We ran r2SCAN on tetragonal As3STb4 in I4/mmm (remark: 4f levels left out) and found that its calculated band gap Eg is 0.00 eV.
We ran r2SCAN on the (103) surface of Fe3Pt2 in I4/mmm and found that its γ_surf is 2.10 J/m2.
When orthorhombic Ge4SeTh5(011) in Immm is calculated with r2SCAN+rVV10, the γ_surf is 1.31 J/m2.
We ran RPA, on RPBE's structures on tetragonal Pd9Ti2Tm(001) in P4/mmm (sites: 2) and found that its E_ads(H) from the RPA is -0.53 eV.
When monoclinic C3La2N6 in C2/m is calculated with the study of doping limits (r2SCAN+rVV10, against HSE06's band edges), the n-type doping limit below the conduction band minimum is -0.11 eV and the p-type dopability limit above the valence band edge is 1.54 eV.
We ran r2SCAN on hexagonal Pd5Y3(11-21) in P-62m and found that its molecular CH4 adsorption energy (DFT, r2SCAN) is -0.21 eV.
We ran r2SCAN on tetragonal PdRuSc2 in P4/mmm and found that its atomic volume is 17.0 Å3/atom.
When monoclinic IrTe2Th3 in C2/m is calculated with r2SCAN+rVV10, the ρ is 10.33 g/cm3, the energy relative to the most stable decomposition products is -17 meV atom⁻¹, the energy of cohesion is 6.57 eV per atom and the N(EF) is 0.44 per eV per atom.
We ran r2SCAN on orthorhombic La3N2Sn in Pmmn and found that its ρ is 6.13 g/cm3, its energy relative to the most stable decomposition products is 30 meV atom⁻¹, its energy of cohesion is 5.40 eV per atom and its N(EF) is 0.48 per eV per atom.
When triclinic CuNi3O6 in P-1 is calculated with r2SCAN (remark: the magnetic order is undecided), the magnetic moment per atom is 0.10 μB per atom.
When monoclinic CePd2Sn2 in P21/m is calculated with r2SCAN, the calculated band gap Eg is 0.00 eV.
We ran r2SCAN+D4 on BiSb2Te3 in P-3m1 and found that its ρ is 6.89 g/cm3, its energy relative to the most stable decomposition products is 8 meV atom⁻¹ and its N(EF) is 0.02 per eV per atom.